clean Rh(111) surface after uptake of 4.0 I atoms/nm², A = 0.75 nm² per surface cell by r2SCAN+rVV10 (remark: r2SCAN+rVV10's magnetism here may be an artefact) => mean Bader charge (added I bonded to 3 Rh, in an fcc hollow) -0.11 e, mean I-Rh bond length (added I bonded to 3 Rh, in an fcc hollow) 2.676 Å
S-substituted amorphous InGaZnO$_4$ (7.7 O/nm² replaced, initially bare surface), A = 1.16 nm² per surface cell by r2SCAN+rVV10 (remark: a rebuilt layer, which a real surface needn't reach; one patch of a glass that a learned potential made; the slab may be too thin) => mean Bader charge (added S bonded to 1 Ga and 2 Zn) -0.89 e, mean S-Zn bond length (added S bonded to 1 Ga and 2 Zn) 2.316 Å, mean S-Ga bond length (added S bonded to 1 Ga and 2 Zn) 2.265 Å
restructured bare (001) surface of monoclinic ZrO$_2$ following uptake of 0.9 HF per nm², A = 1.07 nm² per surface cell by r2SCAN+rVV10 => mean Bader charge (added F bonded to 2 Zr) -0.81 e, mean F-Zr bond length (added F bonded to 2 Zr) 2.271 Å
initially bare diamond(100), with symmetric dimers (2×1), after adsorbing 4.0 HCl per nm², A = 1.01 nm² per surface cell by r2SCAN+rVV10 (remark: r2SCAN+rVV10's magnetism here may be an artefact) => mean Bader charge (added Cl bonded to 1 C) -0.26 e, mean Cl-C bond length (added Cl bonded to 1 C) 1.788 Å